Calculated properties

## tetragonal Cd2AuGaTe4 (I-4)
hybrid DFT (HSE06) results
calculated VBM–CBM gap: 0.82 eV

## trigonal CoNi2Si6 (P-3m1)
DFT (r2SCAN) results
calculated VBM–CBM gap: 0.00 eV

## tetragonal KScSi (P4/nmm)
hybrid DFT (HSE06) results
calculated VBM–CBM gap: 1.30 eV

## monoclinic Mg2CdV2O8 (P21/c)
r²SCANh results
calculated VBM–CBM gap: 4.07 eV

## orthorhombic Mg2CdAs2 (Ibca)
hybrid DFT (HSE06) results
calculated VBM–CBM gap: 1.42 eV

## hexagonal WS2 (P-62c)
r²SCAN+rVV10 results
calculated VBM–CBM gap: 1.41 eV
experimental value: WS2 (2H, P63/mmc): band gap = 1.4 eV (bulk, indirect)

## rhombohedral GeSbTe3 (R-3)
hybrid DFT (HSE06) results
calculated VBM–CBM gap: 0.54 eV

## monoclinic LiAlGe2Si5As2 (C2/m)
DFT (r2SCAN) results
calculated VBM–CBM gap: 0.77 eV